Simulation summary

HfV2Si3C6 (space group P31m)
functional: DFT-PBE
average DOS within approximately ±0.4 eV of the Fermi level: 0.443 states/eV per atom